When a Zn atom (bonded to 5 O; 3.03 Å from the defect) at an O vacancy (charge +2; the missing O was bonded to 4 Zn; nearest metals Zn at 1.9 Å, Zn at 2.0 Å, Zn at 2.3 Å, Zn at 2.4 Å and Ga at 2.9 Å) in non-crystalline Ga-Zn oxide of metal composition Ga:Zn = 1:5 is calculated with HSE06 on r2SCAN geometries (remark: such values missed their lab check; a learned potential made the glass), the quadrupole coupling C_Q of ⁶⁷Zn is -20.6 MHz.

When (01-12) cleavage with Sc replacing Al atoms at the fracture plane in Al2O3 [R-3c, rhombohedral] (corundum-type structure, 2.05 Sc per nm² or 1 per 2 primitive cells of the plane, neutral cell, cut between atomic planes 1.35 Å apart, with O outermost on both sides) is calculated with HSE06 on r2SCAN geometries (remark: not checked against measurements; may depend on the slab's thickness), the change in the relaxed work of separation per Sc atom (its segregation energy from the crystal to the new surface, negative if it embrittles) is -0.93 eV, the relative change in the relaxed work of separation (from the pure crystal's) is -8.4 % and the relaxed work of separation (both faces together) is 3.33 J/m².

We ran DD-PBE0 on HSE06 geometries on Si on Ga's site next to Zn on Ga's site in β-Ga2O3 [C2/m] (charge +1, spin 1/2, on the Ga site with 4 O at a mean 1.84 Å and the Ga site with 4 O at a mean 1.84 Å, about C1 symmetry, nucleus: Ga with 4 O at 1.81 to 1.91 Å, 1.91 Å from the atom with the most spin) (remark: the isotropic part lacks core polarization) and found that its isotropic ⁶⁹Ga hyperfine coupling a is -66.8 MHz and its axial ⁶⁹Ga hyperfine coupling b (A∥ = a + 2b) is -0.99 MHz.

We ran r2SCAN+rVV10 on a 2-atom Ti cluster on monolayer MoSe2 (lowest form found, unreacted with the surface) (remark: this method missed its lab check) and found that its binding energy per atom against isolated adatoms (positive if bound) is 0.40 eV, its energy to detach one atom as an isolated adatom is 0.80 eV, its energy per atom relative to the bulk metal is 2.51 eV and its binding energy per atom against free atoms (positive if bound) is 2.37 eV.

We ran rev-vdW-DF2 on outward diffusion of N at the Si-terminated C49-TiSi2(021) surface (axes a < c < b, the most weakly bound atom of an adsorbed layer of 9.8 N atoms/nm² (8 per cell), with the others left on the surface, from its most stable site up to 2.37 Å deep to that on the surface) (remark: not checked against measurements; the real surface would probably be partly covered by its own adatoms; the layer reconstructs the surface, and other reconstructions may be lower; a whole plane shifted sideways, so it may depend on the slab's size; a lower route may have been missed; the highest saddle may be that of a move along the surface) and found that its overall barrier (without zero-point energy) is 0.57 eV.

We ran r²SCAN on Zn diffusion along the (10-13)[1-210] symmetric tilt grain boundary in hcp Ru (remark: this method missed its lab check) and found that its energy of the substitutional Zn above the most stable state of Zn there is 0.00 eV and its energy of the pair of substitutional Zn and a vacancy on Ru sites above the most stable state of Zn there is 1.79 eV.

We ran optB88-vdW on rev-vdW-DF2 geometries on an ordered monolayer of the carboxylic acid C13H26O2 (R-COOH → RCOO* + H*, R = dodecyl, H* on a surface anion) on bare rutile TiO2(110) (remark: this kind of calculation missed its lab check; sensitive to the slab's thickness; at one density or more, not every molecule is bonded to the surface; at one density or more, protons moved, so the layer isn't quite the equation's product) and found that its packing density with the lowest energy per molecule (out of 2.61, 3.49 and 5.23) is 2.61 molecules/nm².

When an H-decorated N vacancy near the interface of Al0.25Ga0.75N grown pseudomorphically on GaN(0001) (1.6 Å into the Al0.25Ga0.75N from interface 2, the N face, (000-1), of GaN against Al0.25Ga0.75N) is calculated with HSE06 (remark: one site in one model; shallow levels aren't counted; the passivant doesn't stay bonded at the defect), the stable charge with the Fermi level at the VBM of GaN is 2 e and the stable charge with the Fermi level at the CBM of GaN is 0.00 e.